Calculated properties

rhombohedral Pb5SeTe4 (space group R-3m, rhombohedral) by r2SCAN -> length of lattice vector a 4.570 Å, unit cell dimension c 55.93 Å, calculated density 8.002 g cm⁻³, mean nearest-neighbour (NN) spacing 3.217 Å
tetragonal NbCu2 (space group I4/mmm, tetragonal) by vdW-DF -> lowest optical phonon frequency at Γ (imaginary shown as negative) 140.0 1/cm
trigonal Ru3P2 (space group P-3m1, trigonal) by optB86b-vdW -> formation energy from the elements -0.44 eV/atom
Ni5Pt3Al2 (space group Pm) by r2SCAN+rVV10 -> V/N 12.4 Å³ per atom
orthorhombic In2S (space group Cmcm, orthorhombic), (001)-plane biaxial strain: -4.5% by PET-OMat-S (machine-learned potential) -> energy relative to the unstrained structure 30.65 meV/atom, average in-plane stress (tensile positive) -4.953 GPa
cubic Ca2RuH6 (space group Fm-3m, cubic) by HSE06 -> theoretical energy gap 3.86 eV
YScAg4 (space group C2/m), +0.5% biaxial strain in the (010) plane by r2SCAN -> length of lattice vector a 9.778 Å, b 3.602 Å, unit cell dimension c 7.321 Å, calculated density 7.830 g cm⁻³, mean nearest-neighbour (NN) spacing 2.925 Å, minimum first-shell distance around Y 3.026 Å
monoclinic SrTiO3 (space group P2_1/m, monoclinic), under uniaxial strain of +3% in the [001] direction, other dimensions fixed by HISS -> theoretical minimum direct energy gap 6.685 eV [experiment: unstrained SrTiO3 (cubic perovskite, Pm-3m): smallest direct gap 3.75 eV]
cubic Ba2GaVO6 (space group Fm-3m, cubic) by GW (G0W0@HSE06) -> theoretical minimum direct energy gap 3.016 eV
monoclinic Bi4SSeTe4 (space group Cm, monoclinic) by PBEsol+D3(BJ) -> hole conductivity effective mass (directional harmonic mean) 0.060 m₀
tetragonal ScPtLi2 (space group P4/mmm, tetragonal), under 10 GPa pressure by PET-OMat-S (machine-learned potential) -> lowest optical phonon frequency at Γ (imaginary shown as negative) 128.0 1/cm
tetragonal Al3P2Sb (space group I-4m2, tetragonal), (001)-plane biaxial strain: +1% by r2SCAN -> length of lattice vector a 4.075 Å, unit cell dimension c 16.93 Å, calculated density 3.127 g cm⁻³, mean nearest-neighbour (NN) spacing 2.448 Å, minimum first-shell distance around Sb 2.614 Å, longest Sb bond length in the first coordination shell 2.614 Å
rhombohedral ScZnAlO4 (space group R3m, rhombohedral), uniaxial strain ε = -3.6% along [0001] by PET-OMat-S (machine-learned potential) -> orientation-averaged phonon thermal conductivity at 300 K 9.680 W/m·K, basal-plane (⊥ c) lattice thermal conductivity at T = 300 K 12.18 W/m·K, c-axis κ_lat at 300 K 4.683 W/m·K, isotropic average of the lattice thermal conductivity tensor at 300 K in the absence of isotopic disorder 9.841 W/m·K
tetragonal Pd2Cu2Zn (space group I4/mmm, tetragonal), with the lattice vectors of Pd2Au2Zn by HSE06 -> mean density of states in a window of roughly ±0.2 eV centred on E_F 0.219 states/eV per atom
Sn3GeS2Se6 (space group P3m1) by rVV10 -> lowest optical phonon frequency at Γ (imaginary shown as negative) 15.90 1/cm
monoclinic TiZrSnS6 (space group Cm, monoclinic), (001)-plane biaxial strain: +0.8% by r2SCAN+D3(BJ) (remark: without LO-TO splitting) -> highest Γ-point phonon frequency 362 1/cm
Sr3LaY3O9 (space group R3), on the lattice of Ba3LaY3O9 by HISS+SOC -> theoretical minimum direct energy gap 5.495 eV
monoclinic Sr2SiGeO6 (space group P2_1, monoclinic) by PBEsol -> B_0 59 GPa
Sc4SeS5 (space group Pm) by PBEsol -> theoretical energy gap 1.12 eV
orthorhombic Lu2CuO4 (space group Cmce, orthorhombic), with the lattice vectors of La2CuO4 by r2SCAN -> lowest optical phonon frequency at Γ (imaginary shown as negative) -191.9 1/cm
Al3BP3Sb (space group P3m1) by r2SCAN -> lowest optical phonon frequency at Γ (imaginary shown as negative) 51.93 1/cm
triclinic CaZn3Bi2N6 (space group P1, triclinic) by PET-OMAD-S (machine-learned potential) -> V/N 14.6 Å³ per atom
LaBiSc2O6 (space group R3) by r2SCAN -> V/N 13.5 Å³ per atom
Ti4MgC2P (space group P-6m2) by r2SCAN+SOC -> V/N 14.1 Å³ per atom